First-principles data

When α-HoSF (at 600 K) is calculated with DFT (r2SCAN), the cubic forces at classical thermal displacements percent of harmonic is 19, the four phonon percent of heat carrying phonons scattering is 11 and the tunnelling percent of conductivity is 11.

When ZnCdO$_2$ (P$\bar{4}$m2, no. 115) is calculated with DFT (r2SCAN), the elastic constant (C11) is 176 GPa, the elastic constant (C12) is 80.1 GPa, the elastic constant (C13) is 120 GPa, the elastic constant (C33) is 153 GPa, the elastic constant (C44) is 35.8 GPa and the elastic constant (C66) is 11.6 GPa.

When electrons in ZnCN2 (I-42d) is calculated with r²SCAN + SOC, the Seebeck coefficient at 900 K (doping 1e+18 per cm³) is -604 μV/K, the Seebeck coefficient at 900 K (doping 1e+19 per cm³) is -406 μV/K, the Seebeck coefficient at 900 K (doping 1e+20 per cm³) is -215 μV/K and the Seebeck coefficient at 900 K (doping 1e+21 per cm³) is -77 μV/K.

When GaFeTb$_3$S$_7$ (P6$_3$, no. 173) is calculated with hybrid DFT (HSE06), the electronic permittivity is 6.53, the refractive index is 2.55, the birefringence is 0.044, the reflectance below the gap is 0.191 and the electronic polarisability is 38.3 Å³ per formula unit.

We ran DFT (r2SCAN) on FeSi$_{64}$ (P$\bar{4}$3m, no. 215) and found that its mean phonon frequency is 331 cm-1, its Debye temperature of the mean phonon frequency is 636 K, its widest phonon gap is 0 cm-1, its zero point energy is 61.6 meV/atom and its isochoric specific heat at 298 K is 0.695 J/(g K).

We ran r²SCAN+U on FeCu$_4$La$_4$BaO$_{13}$ (P4/m, no. 83) and found that its vibrational free energy (50 K) is 51 meV/atom, its vibrational free energy (100 K) is 49 meV/atom, its vibrational free energy (200 K) is 37 meV/atom, its vibrational free energy (298 K) is 16 meV/atom, its vibrational free energy (600 K) is -88 meV/atom and its vibrational free energy (1000 K) is -282 meV/atom.

We ran r²SCAN + SOC on holes in Ga$_2$SrTe$_4$ (I422, no. 97) (remark: The undoped crystal's own electrons and holes change the coefficient by 10 μV/K or more up to 10¹⁸ per cm³ at 600 K and up to 10¹⁹ at 900 K, and the second set's often at heavier doping and lower temperature too. Those values, of which some even have their sign reversed, hang on the gap, and on giving electrons and holes the same relaxation time. r2SCAN usually makes a gap too narrow. HSE06 gives these bands a gap of 0.71 eV) and found that its highest power factor over relaxation time (300 K) is 6.1 ×10¹⁰ W/(m K² s), its highest power factor over relaxation time (600 K) is 19 ×10¹⁰ W/(m K² s) and its highest power factor over relaxation time (900 K) is 33 ×10¹⁰ W/(m K² s).

We ran HSE06 + SOC on AuLaSb (P6$_3$/mmc, no. 194) and found that its undoped carriers of each sign (300 K) is 2.1e+19 per cm³, its undoped carriers of each sign (600 K) is 4.2e+19 per cm³ and its undoped carriers of each sign (900 K) is 7.6e+19 per cm³.